Computed values

| crystal | space group | case | functional | remark | result |
|---|---|---|---|---|---|
| periclase (magnesium oxide) | - | nitrogen substitutional on oxygen complexed with a titanium substitutional on magnesium (N_O–Ti_Mg), lowest formation energy configuration for each q | HSE06 | the supercell may bias an open shell's anisotropy; not checked against measurements | Fermi level above EV at which the stable charge state changes between +1 and 0, for a hydrostatic volume change of -1.5% 4.083 eV; Fermi level above EV at which the stable charge state changes between +1 and 0, for a hydrostatic volume change of +1.5% 4.039 eV; ε(+1/0) − E_VBM at -2% (001) biaxial strain, lowest-energy orientation 4.041 eV; ε(+1/0) − E_VBM at +2% (001) biaxial strain, lowest-energy orientation 3.962 eV; thermodynamic transition level (+1/0) relative to the valence band maximum, uniaxial stress along [110] giving -1% strain, energetically preferred orientation 4.033 eV; thermodynamic transition level (+1/0) relative to the valence band maximum, uniaxial stress along [110] giving +1% strain, energetically preferred orientation 3.995 eV |
| monoclinic zirconia | - | germanium substitutional on zirconium complexed with a niobium substitutional on zirconium (Ge_Zr–Nb_Zr), lowest formation energy configuration for each q | HSE06 | the supercell may bias an open shell's anisotropy; its two charges lie on unlike sites or axes; not checked against measurements | Fermi level above EV at which the stable charge state changes between -1 and -2, for a hydrostatic volume change of -1.5% 4.260 eV; Fermi level above EV at which the stable charge state changes between -1 and -2, for a hydrostatic volume change of +1.5% 4.157 eV; thermodynamic transition level ε(-1/-2) relative to the valence band maximum under -2% biaxial strain in the (001) plane 4.464 eV; thermodynamic transition level ε(-1/-2) relative to the valence band maximum under +2% biaxial strain in the (001) plane 4.004 eV; defect level E(-1/-2) − Ev, uniaxially stressed along [100] to -1% strain 4.275 eV; defect level E(-1/-2) − Ev, uniaxially stressed along [100] to +1% strain 4.125 eV |
| zinc blende gallium arsenide | F4̄3m | missing gallium atom complexed with hydrogen in an interstitial position (V_Ga–Hᵢ), lowest formation energy configuration for each q | HSE06 | - | Fermi level above EV at which the stable charge state changes between -1 and -2, for a hydrostatic volume change of -1.5% 0.455 eV; Fermi level above EV at which the stable charge state changes between -1 and -2, for a hydrostatic volume change of +1.5% 0.480 eV; ε(-1/-2) − E_VBM at -2% (001) biaxial strain, lowest-energy orientation 0.442 eV; ε(-1/-2) − E_VBM at +2% (001) biaxial strain, lowest-energy orientation 0.387 eV; thermodynamic transition level (-1/-2) relative to the valence band maximum, uniaxial stress along [110] giving -1% strain, energetically preferred orientation 0.424 eV; thermodynamic transition level (-1/-2) relative to the valence band maximum, uniaxial stress along [110] giving +1% strain, energetically preferred orientation 0.455 eV |